Simulation summary

Q: What does SevenNet-l3i5+D3(BJ) (machine-learned potential) give for Ba$_3$Cl$_4$F$_4$Sr [I4mm]?
A: The formation energy from the elements is -3.42 eV/atom.

Task: estimate the r²SCAN result for LaPt$_5$ [P6/mmm] (remark: doubtful: it includes the strain energy of another functional's geometry).
Answer: formation energy from the elements -0.83 eV/atom

Task: estimate the GGA-PBEsol result for Zr2TiN3 [P-3m1].
Answer: formation energy from the elements -1.93 eV/atom

Q: What does MACE-MPA-0 (machine-learned potential) give for AgS$_2$Sb [C2/c]?
A: The formation energy from the elements is -0.16 eV/atom.
Measurements on AgS2Sb (phase not stated) find a formation enthalpy of -103 kJ/mol, or -0.267 eV/atom (298 K, EMF).

Q: What does optB88-vdW give for CdTe$_4$Zn$_3$ [P$\bar{4}$3m] (remark: doubtful: it includes the strain energy of another functional's geometry)?
A: The formation energy from the elements is -0.53 eV/atom.

Task: estimate the PET-OMat-S (machine-learned potential) result for a 2D slab of MoS$_4$Zr [Pmmn] (1 layer) (remark: doubtful: it includes the strain energy of another functional's geometry).
Answer: formation energy from the elements -1.03 eV/atom

Task: estimate the PET-MAD-S 1.6 (machine-learned potential) result for Tl2ClBr [R-3m].
Answer: formation energy from the elements -1.14 eV/atom

Q: What does optB86b-vdW give for AlIn2GaTe3Se [Immm] (remark: doubtful: it includes the strain energy of another functional's geometry)?
A: The formation energy from the elements is -0.28 eV/atom.

Task: estimate the LDA result for CoIrSi$_2$ [Pmn2$_1$].
Answer: formation energy from the elements -0.67 eV/atom

Task: estimate the SevenNet-l3i5+D3(BJ) (machine-learned potential) result for GaS [P6$_3$mc].
Answer: formation energy from the elements -0.73 eV/atom
In experiments on GaS (P63/mmc), the formation enthalpy is -1.0841 eV/atom (298 K).

Task: estimate the MACE-MPA-0+D3(BJ) (machine-learned potential) result for GaIn$_3$Se$_4$ [Cm].
Answer: formation energy from the elements -0.52 eV/atom

Task: estimate the rev-vdW-DF2 result for GeIn$_2$Te$_4$ [R$\bar{3}$m].
Answer: formation energy from the elements -0.20 eV/atom

Task: estimate the GGA-PBE result for InN$_3$ScY [Amm2].
Answer: formation energy from the elements -1.02 eV/atom

Q: What does PET-OMAD-S+D3(BJ) (machine-learned potential) give for SiS2 [P3221]?
A: The formation energy from the elements is -0.68 eV/atom.
In the lab, SiS2 (Ibam) shows a formation enthalpy of -250.6 kJ/mol (298 K).

Q: What does LAK give for NaCl-type ILi (remark: doubtful: it includes the strain energy of another functional's geometry)?
A: The formation energy from the elements is -1.45 eV/atom.
Measurements on ILi (Fm-3m) find a formation enthalpy of -64.8 kcal/mol (single crystal, 298 K).

Task: estimate the MACE-MPA-0 (machine-learned potential) result for TaV [Cmmm].
Answer: formation energy from the elements 0.07 eV/atom